PBEsol predicts that cubic Mn2RbKF6 in No. 225 (biaxially strained by +1.5% in the (001) plane) has a net magnetization of 0.0 μB per atom.
LDA gives trigonal Cd2OTe in No. 156 a calculated electronic band gap of 0.0 eV.
SCAN predicts that rhombohedral Ti3WC4 in No. 166 has an average DOS within approximately ±0.2 eV of the Fermi level of 0.239 states/eV per atom.
PW91 gives MgZnAl4O8 in F-43m a formation energy per atom of -2.9 eV/atom.
LDA gives cubic ordered Mo3Al0.5Ga0.5 in No. 200 a calculated electronic band gap of 0.0 eV.
PET-OMat-S (machine-learned potential) gives Zr4CN2 in I4/mmm (+3% uniaxial strain along [110]) a mean atomic volume of 14 Å3/atom.
PET-OMAD-S+D3(BJ) (machine-learned potential) gives cubic CdCl2 in No. 225 a formation energy per atom of -1.0 eV/atom. Experiment gives CdCl2 (C19, R-3m) a formation enthalpy of -391.5 kJ/mol (298.15 K).
HSE06@PBE predicts that a free-standing 2D crystal of MoW2S5Se (-0.5% uniaxial strain along the shortest lattice vector) has a calculated electronic band gap of 2.3 eV.
HSE06@PBE predicts that sinoite (Si2N2O) (uniaxially strained by +0.5% along [001]) has a calculated electronic band gap of 6.4 eV.
PBE predicts that Pb6HgZnSe8 in P2/m has a me* of 0.17 m_0.
PBE gives orthorhombic ordered Ge0.75Si0.25O2 in No. 65 (biaxially strained by +1.5% in the (100) plane) a mean atomic volume of 10 Å3/atom.
PBE gives MgCdS2 in R-3m (at 12 GPa) a mean atomic volume of 17 Å3/atom.